DFT results

Crystal	Symmetry	Case	Theory	Remark	Result
BCl3 at a temperature of 120 °C	-	-	B3LYP-D3(BJ) energies with OrbMol vibrations in transition-state theory	-	log10 of the selectivity toward oxide -4.71
Hg2GeO4	Fddd, orthorhombic	-	DD-RSH-CAM with spin-orbit coupling	-	calculated DD-RSH-CAM minimum direct gap minus fundamental gap 0.25 eV
HfO2: polar orthorhombic HfO2 with 1 C and 3 Si added, and 3 Hf removed, structure 4134d1	-	-	r2SCAN	-	energy difference ΔE with respect to the starting configuration -1.29 eV
Ca2P2S6	P21/c	-	r2SCAN (on a learned potential's structures, which DFT didn't relax again where its forces were small, with any size correction from that potential's own relaxations)	-	activation barrier for calcium vacancy migration in three dimensions 1.69 eV
SrCaZnF6	Cmc21, orthorhombic	-	LDA	-	net magnetic moment μ 0.00 μB/atom
Ca2NiMnO6	R3	-	r2SCAN+U	the magnetic order is undecided	net magnetic moment μ 0.30 μB/atom
K4NaAlS4	I222, orthorhombic	-	HSE06	-	calculated Eg (direct) 4.01 eV
ThIr2B2	Fddd, orthorhombic	(1 1 1) surface plane	PBE	-	E_surf 1.63 J/m^2
YbGaSiH	P3m1, trigonal	-	r2SCAN	-	mass density 7.08 g/cc; formation energy ΔEcp relative to the most competing phases 41 meV atom⁻¹; energy of cohesion 3.46 eV atom⁻¹; DOS at EF 0.11 per eV per atom
ordered PtCd0.5Zn0.5	P4/mmm, tetragonal	-	PBE	-	E_f -0.45 eV atom⁻¹
H3C–Si–CH2–Si–OCH3 surface dimer under +0.5% strain	-	-	VASP (PBE, half hole)	-	ΔEB(Si 2p) of the left atom 0.49 eV
rock-salt niobium carbide	-	-	r2SCAN	-	net magnetic moment μ 0.00 μB/atom
diamond (C) synthesized at 1700 °C with boron doping at a level of 10^20 cm⁻³	-	-	VASP (PBEsol with hybrid band edges)	-	base-10 logarithm of the hole concentration per cm³ 18.22; log₁₀ solid solubility (cm⁻³) 19.76; supersaturation expressed as a chemical potential difference 0.165 eV
SrSnN2	I-42d	-	r2SCAN	-	minimum direct band gap in r2SCAN (starting point of the model) 1.59 eV
Si: the Si(001) surface with 1 Ge, 1 O, 1 Si and 3 H added, structure 1aa37b	-	-	our DFT code (PBEsol)	-	energy difference ΔE with respect to the starting configuration 0.16 eV
Tl3IBr2	P4/mmm, tetragonal	-	r2SCAN+rVV10	-	E_f -0.87 eV atom⁻¹